First-principles data

DFT-HSE06 gives the (11-20) surface of Li5NCl2 [R-3m] (5.4 Å film) an ionization potential (IP) of 3.78 eV.
DFT-PBEsol predicts that Mo-site In (InMo) (site 1 of 2) in Mo3WSe8 [P-6m2] (site fraction 1/9) (remark: doubtful) has a total spin magnetic moment of the cell of 0.000 Bohr magnetons and a largest local spin magnetic moment μ_spin of 0.000 Bohr magnetons.
DFT-PBE gives the neutral Cs vacancy (VCs) (site 1 of 3) in Cs3SbAsI9 [P3m1] (28-atom simulation cell) a mean radial displacement of the defect's first coordination shell (positive outward) of 0.008 Å and a largest host-atom relaxation distance of 0.200 Å.
DFT-PBEsol predicts that the neutral Fe vacancy (VFe) in FeCo [Cmmm] (Co-rich case, periodic cell with 32 atoms) has a defect formation enthalpy ΔH_f of 1.93 eV.
SevenNet-0 (machine-learned potential) gives In3PAsBi [C2] a V/N of 31.7 Å^3/atom.
DFT-PBE gives a 2D sheet of Ti2Zr2S5Se3 (remark: doubtful: it includes the strain energy of another functional's geometry) an E_f of -1.34 eV/atom.
rev-vdW-DF2 gives selenium disulfide (SeS2) [C2] a harmonic mean of the directional hole effective masses of 0.455 m₀.
PW91 gives the (11-20) facet of Ge3Si [P3m1] (film thickness: 5.9 Å, termination: H) an electron affinity of 3.09 eV.
DFT-PBE gives the (110) surface of Ba2CaMoO6 [Fm-3m] (9.0 Å film) an electron affinity of 3.22 eV.
PET-MAD-S 1.6 (machine-learned potential) predicts that the (10-11) facet of hcp cadmium (t_film = 9.5 Å) (remark: doubtful: the cells may differ in a second way, such as a distortion that only some of them made, so their differences needn't come from the stated change) has a surface energy per unit area of 0.52 J/m2. As measured, Cd (phase not stated) has a mean surface energy of 0.67 J/m² (573 K).
TPSS gives a (100) slab of zirconia (ZrO2) (approximately 10 Å thick) an electron affinity of 3.47 eV.
DFT-PBEsol gives the neutral S vacancy (VS) (next to 4 Mg and 2 Zn) in ZnMg3S4 [Cmmm] (32-atom simulation cell) a mean radial displacement of the defect's first coordination shell (positive outward) of -0.173 Å and a largest host-atom relaxation distance of 0.752 Å.